Calculated properties

| Compound | Space group | System | Theory | Remark | Result |
|---|---|---|---|---|---|
| Al$_2$InScO$_6$ | R3 | Mo dopant on a Sc site, site fraction 1/4 | GGA-PBE | - | cell parameter a 5.162 Å; length of lattice vector c 13.47 Å; average nearest-neighbor distance at the 6-coordinate dopant site 2.128 Å; volumetric strain based on volume per atom 0.581 % |
| W2SSe2Te | P3m1 | As substituting for Se (site 1 of 2), 1 in 8 | r²SCAN+D3(BJ) | - | cell parameter a 3.331 Å; length of lattice vector c 12.98 Å; average nearest-neighbor distance at the 3-coordinate dopant site 2.525 Å; volumetric strain based on volume per atom -0.736 % |
| Nb$_2$YLaO$_8$ | C2 | - | r²SCAN | - | cell parameter a 7.224 Å; b-axis lattice constant 11.26 Å; length of lattice vector c 5.161 Å; cell angle beta (conventional cell) 131.4 degrees |
| ReW$_2$O$_9$ | Cmmm | Cl dopant on an O site (site 1 of 4), site fraction 1/18 | GGA-PBEsol | doubtful | DOS within ~0.4 eV of E$_F$ 0.233 states/eV per atom |